DFT results

Cs2NaGaF6 (Fm-3m) / DFT-HSE06 / formation energy per atom -2.92 eV per atom
CaSiSr (No. 62) / diffusion Monte Carlo on cohesion (with LDA's fixed nodes) / E_coh (DMC) 3.23 eV per atom
Ca₃Na₂Sb₄ (No. 4) / r²SCAN+rVV10 / magnetic moment per atom 0.00 Bohr magnetons per atom
TaNbS2Br2 (Cm) / optB86b-vdW / density 6.23 g/cc / formation energy ΔE_cp relative to the most competing phases 32 meV atom⁻¹